Compound, Space group, System, Functional, Remark, Result
orthorhombic TiSi, Pnma, "palladium substituting for titanium (Pd_{Ti}), rich limits set by the pure elements or spontaneous vacancies, ignoring other compounds", r2SCAN, not checked against measurements, "solution energy (Ti-rich, Pd from bulk Pd) 2.00 eV; solution energy (Si-rich, Pd from bulk Pd) 0.39 eV"
the gas-phase protolysis Rh(C2H4)2(acac) + HBr → Rh(C2H4)2Br + Hacac, -, "Hacac: acetylacetone (enol), acac: acetylacetonate", ωB97M-V//ωB97X-D3(BJ), -, Eckart tunneling factor at the highest transition state (100 °C) 1; Eckart tunneling factor at the highest transition state (200 °C) 1; Eckart tunneling factor at the highest transition state (300 °C) 1; Eckart tunneling factor at the highest transition state (400 °C) 1